alpha-palladium chloride (Pnnm, #58), temperature: 600, doping: 21; scattering in proportion to the density of states in r2SCAN with spin-orbit coupling; thermoelectric power for 10²¹ electrons/cm³ at 600 K assuming a relaxation time inversely proportional to the density of states: -227 μV K⁻¹; S (p-type, 10²¹ cm⁻³, 600 K, 1/τ ∝ DOS): 37 μV K⁻¹
1T-Sc₂CCl₂, temperature: 600, doping: 21; scattering in proportion to the density of states in r2SCAN with spin-orbit coupling; thermoelectric power for 10²¹ electrons/cm³ at 600 K assuming a relaxation time inversely proportional to the density of states: -88 μV K⁻¹; S (p-type, 10²¹ cm⁻³, 600 K, 1/τ ∝ DOS): 117 μV K⁻¹
marcasite-type FeP2 (Pnnm), temperature: 600, doping: 21; scattering in proportion to the density of states in r2SCAN with spin-orbit coupling; thermoelectric power for 10²¹ electrons/cm³ at 600 K assuming a relaxation time inversely proportional to the density of states: -70 μV K⁻¹; S (p-type, 10²¹ cm⁻³, 600 K, 1/τ ∝ DOS): 168 μV K⁻¹
CsCuH2 (C2/c), temperature: 600, bands: hse06, doping: 21; Boltzmann transport with scattering in proportion to the density of states (r2SCAN's bands fitted to HSE06's, with spin-orbit coupling); thermoelectric power for 10²¹ electrons/cm³ at 600 K assuming a relaxation time inversely proportional to the density of states: 24 μV K⁻¹; S (p-type, 10²¹ cm⁻³, 600 K, 1/τ ∝ DOS): 67 μV K⁻¹
K₂CuAs (Cmcm, #63); scattering in proportion to the density of states in r2SCAN with spin-orbit coupling; thermoelectric power for 10²¹ electrons/cm³ at 600 K assuming a relaxation time inversely proportional to the density of states: 8 μV K⁻¹; S (p-type, 10²¹ cm⁻³, 600 K, 1/τ ∝ DOS): 124 μV K⁻¹
Na₂PdH₄ (I4/mmm, #139), temperature: 600, bands: hse06, doping: 21; Boltzmann transport with scattering in proportion to the density of states (r2SCAN's bands fitted to HSE06's, with spin-orbit coupling); thermoelectric power for 10²¹ electrons/cm³ at 600 K assuming a relaxation time inversely proportional to the density of states: -37 μV K⁻¹; S (p-type, 10²¹ cm⁻³, 600 K, 1/τ ∝ DOS): 141 μV K⁻¹
RbKCu₂H₄ (P2/c, #13); Boltzmann transport with scattering in proportion to the density of states (r2SCAN's bands fitted to HSE06's, with spin-orbit coupling); thermoelectric power for 10²¹ electrons/cm³ at 600 K assuming a relaxation time inversely proportional to the density of states: -17 μV K⁻¹; S (p-type, 10²¹ cm⁻³, 600 K, 1/τ ∝ DOS): 115 μV K⁻¹
K₂Se₂ (potassium diselenide) (Cmce, #64), temperature: 600, doping: 21; scattering in proportion to the density of states in r2SCAN with spin-orbit coupling; thermoelectric power for 10²¹ electrons/cm³ at 600 K assuming a relaxation time inversely proportional to the density of states: -40 μV K⁻¹; S (p-type, 10²¹ cm⁻³, 600 K, 1/τ ∝ DOS): 33 μV K⁻¹